{"formula": "trigonal CuNiSb2", "sg": "#164", "case": "+2% biaxial strain in the (11-20) plane", "xc": "DFT (r2SCAN)", "N(E) within ~0.2 eV of EF [states/eV per atom]": 0.359, "mean magnitude of the group velocity on the Fermi surface [10⁵ m/s]": 7.585, "energy difference ΔE with respect to the unstrained lattice [meV atom⁻¹]": 6.904, "average in-plane stress (tensile positive) [GPa]": 2.916}
{"formula": "rhombohedral W4Ta", "sg": "#166", "case": "+1% biaxial strain in the (11-20) plane", "xc": "hybrid DFT (HSE06)", "N(E) within ~0.2 eV of EF [states/eV per atom]": 0.314, "energy difference ΔE with respect to the unstrained lattice [meV atom⁻¹]": 4.462, "average in-plane stress (tensile positive) [GPa]": 4.614}
{"formula": "tetragonal Cu6PdRh", "sg": "#123", "xc": "DFT (r2SCAN)", "remark": "doubtful", "N(E) within ~0.2 eV of EF [states/eV per atom]": 0.641}
{"formula": "trigonal Ti2VSiC4", "sg": "#156", "case": "-1% uniaxial strain along [11-20]", "xc": "MS-PBEl", "N(E) within ~0.2 eV of EF [states/eV per atom]": 0.285}